Computed values

formula	symmetry	case	theory	remark	result
intermediate in the gas-phase formation of WO(CH$_3$)Cl$_3$ and Ga(CH$_3$)$_2$Cl from WOCl$_4$ and Ga(CH$_3$)$_3$ via ligand exchange	-	singlet state, old and new bonds both present	ωB97X-D3(BJ)	-	molar entropy at 298 K and 1 bar referenced to the isolated reactants -175.9 J/(mol K); overall charge on the first reactant's atoms by Hirshfeld (stockholder) partitioning 0.09 e
niobium phosphide	No. 109	freestanding 0.67-nm-thick (100)-oriented thin film, 4 atomic planes, ordered array of 2.6 H adatoms per nm² on the upper surface, at 300 K, current flow in the [010] direction	PBEsol on rescaled r2SCAN geometries	not checked against measurements	ballistic conductance per unit width at E − E$_F$ = -0.2 eV 3.53 G₀/nm; ballistic conductance per unit width at E − E$_F$ = -0.1 eV 3.34 G₀/nm; ballistic conductance per unit width at E − E$_F$ = +0.1 eV 3.71 G₀/nm; ballistic conductance per unit width at E − E$_F$ = +0.2 eV 2.28 G₀/nm
vitreous Zn$_2$SiO$_4$	-	reaction Zn-O + H2 → Zn-H + H-O of one molecule with one Zn-O bond, at one 2.01 Å bond picked for a low product, with the attacked Zn bonded to 5 O, and the leaving O to 1 Si and 2 Zn at angles of 95° and 140° to the bond, before the molecule comes	r2SCAN+rVV10	a learned potential made the glass	Bader charge on the attacked Zn atom 1.39 e; leaving O Bader charge -1.48 e
amorphous Ga-Zn oxide (Ga:Zn = 1:1)	-	Ga atom (bonded to 4 O; 3.85 Å from the defect) at interstitial H (charge +1; as a hydroxyl; nearest metals Zn at 2.5 Å, Ga at 2.5 Å, Ga at 2.5 Å, Ga at 2.6 Å and Zn at 2.8 Å)	LAK on r2SCAN geometries	such values missed their lab check; a learned potential made the glass; includes a lasting rearrangement of the glass	NQCC C_Q for Ga-71 11.7 MHz
C diffusion along the coincidence interface of Ru(0001) with Si-terminated 3C-SiC(111)	-	lattices matched 4:3 by surface cells, in-plane rotation 30°, SiC lattice strained to fit by 1.4% and 1.4%	r2SCAN	this method missed its lab check; an idealized interface	energy penalty for substitutional occupancy by C relative to its most stable state there 1.24 eV; energy of C in the interstitial position above its ground-state configuration there 0.00 eV
Ti-site Bi in amorphous Ti$_{35}$Al$_{15}$N$_{50}$	-	site average	RPBE on r2SCAN geometries	not checked against measurements; a learned potential made the glass; some hops don't start from their lowest state; only 1 site gave a value; sites were chosen for an easy hop of the host's atom	activation barrier for a jump into an adjacent vacant Ti site 0.09 eV
polar orthorhombic (Pca21) HfO2 with La on 3.12% of the cation sites, Y on 3.12% of the cation sites and compensating vacancies on 1.56% of the O sites	-	stress-free, one quasi-random Hf30LaYO63 cell, uniform polarization reversal with oxygen crossing the cation planes, through Pbcm	PBEsol	not checked against measurements	polarisation switching barrier 154.9 meV per formula unit; total energy change on polarization reversal with the dopant configuration frozen -3.3 meV per formula unit; ferroelectric polarization P$_s$ along c, half of the total reversal 2P_s 66.4 μC/cm2
hexagonal boron nitride	-	magnesium-oxygen pair ($\mathrm{Mg_{B}}$–$\mathrm{O_{N}}$), at the measured lattice, charge +1, spin 1/2, about Cs symmetry, nucleus: B with 3 N at 1.42 to 1.45 Å, 1.42 Å from the atom with the most spin, mean of 2 alike	HSE06	in a test radical the isotropic part was over 25% off the all-electron value	smallest-magnitude ¹¹B A-tensor principal component -6.17 MHz; middle ¹¹B hyperfine tensor eigenvalue (ordered by magnitude) -12.6 MHz; largest-magnitude principal value of the ¹¹B hyperfine tensor -15.2 MHz; core spin-polarisation contribution to the ¹¹B Fermi contact term 0.67 MHz
gas-phase dissociation Mg(NH2)(NHtBu) → Mg(NHtBu) + NH2	-	-	ωB97M-V//ωB97X-D3(BJ)	not checked against measurements	ΔE$_{diss}$(0 K) 3.70 eV
a-In-Y-O (In:Y = 5:1) containing an H_i defect	-	site average	HSE06 + transition-state theory with r2SCAN prefactors	a learned potential made the glass; not checked against measurements; only 4 of 12 sites gave a value; a larger cell would probably lower r2SCAN's barrier at some sites	log10(k/s⁻¹) for the lowest-barrier M–H → hydroxyl conversion at 100 °C, q = -1 0.4; log10(k/s⁻¹) for the lowest-barrier M–H → hydroxyl conversion at 250 °C, q = -1 4.1; log10(k/s⁻¹) for the lowest-barrier M–H → hydroxyl conversion at 400 °C, q = -1 6.2
amorphous Y2O3	-	one N2 molecule, at one cell's lowest site, centred 1.99 Å from the nearest atom of the undisturbed glass, closest contact N to Y 2.56 Å	r2SCAN on r2SCAN+rVV10 geometries	not checked against measurements; a learned potential made the glass; bonds of the glass change	E$_{sol}$ (vs. free gas, < 0 if bound) 0.42 eV
amorphous In-Ga-Zn oxide (In:Ga:Zn = 1:2:1)	-	O atom (bonded to 2 In and 2 Ga; 3.96 Å from the defect) at interstitial H (charge +1; as a hydroxyl; nearest metals Ga at 2.4 Å, Zn at 2.6 Å, Ga at 2.7 Å, Ga at 3.3 Å and In at 3.4 Å)	r2SCAN	such values missed their lab check; a learned potential made the glass	C_Q (e²qQ/h) of ¹⁷O 2.87 MHz; EFG asymmetry parameter η 0.47
an As vacancy near the interface of pseudomorphic In0.5Ga0.5As on InP(001)	-	3.7 Å into the In0.5Ga0.5As from interface 1, at a site bonded to 2 Ga + 2 In	HSE06	one site in one model; this method missed its lab check	isotropic 69Ga hyperfine parameter at the most spin-polarized atom in charge state -2 892.1 MHz
Ge–F bond cleavage in Ge(OH)$_3$-F by HF$_2$⁻ in aqueous solution	-	3 additional explicit H₂O, etchant at 1 mol L⁻¹, associative reaction path	r2SCAN-D4/SMD//B3LYP-D4	this method missed its lab check; the change with temperature is unreliable	decadic logarithm of the Eyring–Polanyi rate per bond in s⁻¹ at 80 °C with etchant at 1 mol dm⁻³ 9.1
Hf$_{0.5}$Zr$_{0.5}$O$_2$, o-phase, Pbca, antipolar	-	epitaxially strained to the (101) plane of the polar phase at +1% biaxial strain, in its own lowest-energy orientation, single Hf$_{16}$Zr$_{16}$O$_{64}$ SQS	r2SCAN+rVV10	-	V per cation 33.70 Å3; average in-plane stress (positive = tensile, negative = compressive) 4.5 GPa
shorted parallel-plate capacitor made of (0001)-oriented WZ Zn$_{0.67}$Mg$_{0.33}$O and (111)-oriented, nitrogen-terminated HfN electrodes	-	ordered-alloy slab of 8 cation planes, minority cations forming zigzag chains, NaCl-structure HfN strained to fit the slab, abrupt single-domain approximation, interface where the polarization points out of the slab	r2SCAN+rVV10	not checked against measurements; an electrode reconstructed	area-normalised count of contacts from film zinc to electrode nitrogen 7.3 per nm²; shortest distance from a film zinc atom to an electrode nitrogen atom 2.02 Å; mean contact distance between the film's zinc and the electrode's nitrogen atoms 2.02 Å; area-normalised count of contacts from film magnesium to electrode nitrogen 3.7 per nm²; shortest distance from a film magnesium atom to an electrode nitrogen atom 2.09 Å; mean contact distance between the film's magnesium and the electrode's nitrogen atoms 2.09 Å
β-Si3N4(0001) with 6.0 NH2 and 6.0 NH per nm², after 4.0 exchanges per nm² of NH2 for Cl	-	one impact of a neutral 25 eV Ar atom, incident along the normal, aimed at a point 0.1 Å from the highest Si atom, on a line that passes 0.53 Å from H 0.8 Å above the top and 0.93 Å from N at the top, slab at 0 K, depths below the host's highest atom, negative above it	r2SCAN molecular dynamics	the total energy wasn't well conserved; one trajectory, not a mean	kinetic energy of the impinging particle at a simulation time of 35 fs 9.08 eV; kinetic energy of the impinging particle at a simulation time of 46.2 fs 3.48 eV; kinetic energy of the impinging particle at a simulation time of 92.8 fs 2.81 eV; kinetic energy of the impinging particle at a simulation time of 107.6 fs 4.14 eV; kinetic energy of the impinging particle at a simulation time of 120.8 fs 4.61 eV; kinetic energy of the impinging particle at a simulation time of 146.6 fs 4.75 eV
cleavage of the AlH$_2$–acac bond of adsorbed AlH$_2$(acac) on the Al-terminated (10-11) surface of Ni$_2$Al$_3$	-	acac: acetylacetonate	optB88-vdW//rev-vdW-DF2	this method puts whole depositions too far uphill; a bond is so stretched that an adsorbate may be little more than its pieces	reaction energy with each species adsorbed separately 0.37 eV
polar tetragonal (P4mm) PbZr$_{0.5}$Ti$_{0.5}$O$_3$(001) slab between the (001) faces of two short-circuited silver electrodes	-	16 cation planes thick, ending in (Zr,Ti)O2 below and PbO above, ordered alloy, fcc Ag strained to fit the film, single domain, polarized away from the top interface	RPBE on r2SCAN+rVV10 geometries	the same calculation in HSE06 missed its lab check; an interface reacted; a band edge may be pinned at the Fermi level	φ$_{Bn}$ at the interface where P points from the electrode into the film 1.41 eV; electron injection barrier at the electrode to which the polarization points 0.19 eV; hole barrier Φ$_h$ at the interface with negative bound polarization charge 1.09 eV; hole barrier Φ$_h$ at the interface with positive bound polarization charge 2.31 eV
V_Si near the interface of Hf$_{0.5}$Zr$_{0.5}$O$_2$/SiO$_2$ on Si(001)	-	1.7 Å inside the Si at interface 1, the upper (001) face against SiO$_2$, a site bonded to 4 Si, Fermi level at Si VBM, with Si as reservoir	r2SCAN	one site in one model; includes a wider rearrangement of the stack; not checked against measurements	E$_f$ (q = 0) 2.93 eV; E$_f$ (q = -1) 3.97 eV
monoclinic zirconium dioxide	-	silicon substitutional on zirconium ($\mathrm{Si_{Zr}}$), charge state 0, optimized geometry with off-center Si, 1E20 defects/cc	r2SCAN + T-matrix and Boltzmann transport	this method missed its lab check; the host's anharmonic force constants fit less well than usual	avg. phonon-defect relaxation rate 1/τ$_{def}$ (f = 1.5 THz) 4.0 ns⁻¹; avg. phonon-defect relaxation rate 1/τ$_{def}$ (f = 2 THz) 15 ns⁻¹; avg. phonon-defect relaxation rate 1/τ$_{def}$ (f = 3 THz) 110 ns⁻¹; avg. phonon-defect relaxation rate 1/τ$_{def}$ (f = 4 THz) 140 ns⁻¹; avg. phonon-defect relaxation rate 1/τ$_{def}$ (f = 6 THz) 190 ns⁻¹; avg. phonon-defect relaxation rate 1/τ$_{def}$ (f = 8 THz) 190 ns⁻¹
gas-phase protolysis MoH2(EtCp)2 + HCl → MoH(EtCp)2Cl + H2	-	-	PBE0-D3(BJ)//ωB97X-D3(BJ)	the same calculation in ωB97M-V missed its lab check on transition metals' reaction enthalpies	molar reaction enthalpy Δ$_r$H at T = 298 K -51.8 kJ mol⁻¹
amorphous SiO2 with 2.1 OSiMe3 and 2.1 OH per nm²	-	C atom (in C11H20O2; bonded to O and 2 C, and to C of the surface) of reacted 2,2,6,6-tetramethyl-3,5-heptanedione (enol) (turned into C12H23O2 (with CH3 from the slab, on Si)), coverage 0.69 per nm²	r2SCAN on r2SCAN+rVV10 geometries	one small patch, and a learned potential made the glass; the surface is metastable, as it has a lower form; other products may be lower	atoms-in-molecules (AIM) charge on C in the ground state 0.48 e; Bader charge on C in the core-hole state, including the charge of the hole -0.52 e; number of electrons gained by the adsorbate on core-hole formation from Bader analysis, which overestimates the charge transfer 0.58
reaction Rh(EtCp)(chd)* → Rh(cyclo[C(CHCH3)CHCHCHCH])(chd)* + H* on Rh(111) precovered with 5.7 NH per nm²	-	1.57 nm² cell, chd: 1,3-cyclohexadiene	harmonic transition-state theory on r2SCAN+rVV10//rev-vdW-DF2	the same calculation in rev-vdW-DF2 missed its lab check on clean surfaces' barriers; the barrier may be too high, as the path starts above the reactants' lowest state; any barrier to entering the layer is left out; the slab's lower magnetic state isn't used; may be too fast, as any rise to the separated fragments isn't counted	log₁₀ of the reaction probability per gas-surface collision at 300 °C, without blocking by the layer -1.9